First-principles data

We ran PBEsol on tetragonal BaRe<sub>2</sub>P<sub>2</sub> (space group #139) and found that its magnetic moment per atom is 0.0 μB per atom.
When hexagonal BaCo<sub>2</sub>In<sub>6</sub>Ga<sub>3</sub> (space group #191) is calculated with r2SCAN, the r2SCAN resistivity of a square wire of width 8 nm at 300 K is 41.2 μΩ cm.